Computed values

When an O atom (bonded to 1 In, 1 Ga and 2 Zn at 1.92 to 2.18 Å) in amorphous InGaZnO4 (a-InGaZnO4) (melt-quench model no. 4, without defects) is calculated with LAK on r2SCAN geometries (remark: such values missed their lab check; a learned potential made the glass; the sign means little, as η is near 1), the quadrupole coupling C_Q of ¹⁷O is -1.40 MHz.
When Hf0.5Zr0.5O2:Te (Pca2₁, Te on 6.25% of cation sites) (stress-free, one Hf15Zr15Te2O64 SQS, monodomain, 1 = long axis, 3 = polarization direction with fluorite as the nonpolar reference) is calculated with LDA (remark: not checked against measurements), the elastic constant C11 is 397 GPa, the elastic constant C22 is 387 GPa, the elastic constant C33 is 373 GPa, the elastic constant C23 is 134 GPa, the elastic constant C13 is 131 GPa and the elastic constant C12 is 166 GPa.
When off-center N on the W site in WSi2 (tungsten disilicide) (space group I4/mmm) is calculated with PBEsol (remark: not checked against measurements), the formation energy relative to that of N's most stable site (extreme W-rich limit, where a native defect costs no energy) is 4.14 eV, the formation energy relative to that of N's most stable site (extreme Si-rich limit, where a native defect costs no energy) is 0.00 eV and the formation energy relative to that of N's most stable site (chemical potentials midway between their two extremes) is 0.40 eV.
We ran optB88-vdW//rev-vdW-DF2 on the formation of CN* and C* from CCN* on the Si-terminated (011) facet of RhSi in the MnP structure (axis convention b < a < c) (remark: not checked against measurements) and found that its reaction energy (each species adsorbed separately) is 0.61 eV.
When SiCl3N(C(CH3)(NCH3))(CH3)* → Me-amd* + SiCl3* on the Si-terminated NiSi2(111) surface (Me-amd: N,N'-dimethylacetamidinate) is calculated with optB88-vdW//rev-vdW-DF2 (remark: not checked against measurements; a lower, chelated state may have been missed), the reaction energy (each species adsorbed separately) is -1.16 eV.
We ran transition-state theory on RPBE//r2SCAN+rVV10 on the reaction O-H* + O-GaEt2* → (O)2GaEt* + C2H6 (later ligand exchange; following O-H* + GaEt3 → O-GaEt2* + C2H6; the grafted Ga is bonded to one O and one OH of the surface) on hexagonal wurtzite ZnO(0001) surface hydroxylated with 5.6 bridge-bonded OH per nm² (surface cell area 1.08 nm²) (remark: r2SCAN+rVV10 missed its lab check on barriers; may be largely strain; the polar slab has an unscreened field) and found that its log10 of the rate constant of crossing the barrier in s⁻¹ (100 °C) is 0.0, its log10 of the rate constant of crossing the barrier in s⁻¹ (200 °C) is 2.7, its log10 of the rate constant of crossing the barrier in s⁻¹ (300 °C) is 4.5 and its log10 of the rate constant of crossing the barrier in s⁻¹ (400 °C) is 5.7.
We ran scalar-relativistic r2SCAN on an isolated pair of neutral Mg and Hf atoms (lowest electronic state found, positive if the Hf end is positive) and found that its dipole moment (0.6 Å apart) is 1.22 D, its dipole moment (0.7 Å apart) is 1.29 D, its dipole moment (0.8 Å apart) is 1.22 D, its dipole moment (0.9 Å apart) is 1.10 D, its dipole moment (1 Å apart) is 2.63 D and its dipole moment (1.1 Å apart) is 2.04 D.
We ran PBEsol on the Mo vacancy on Mo/Si-terminated A15 Mo3Si(100) (ideal surface with the energetically preferred termination) (remark: the same calculation in r2SCAN missed its lab check on pure metals' adatoms) and found that its migration barrier (along the faster of two perpendicular surface axes) is 1.53 eV, its activation energy of diffusion, formation plus migration (along the faster of two perpendicular surface axes, stoichiometric crystal at 300 °C) is 2.51 eV, its migration barrier (along the slower of two perpendicular surface axes) is 2.95 eV and its activation energy of diffusion, formation plus migration (along the slower of two perpendicular surface axes, stoichiometric crystal at 300 °C) is 3.93 eV.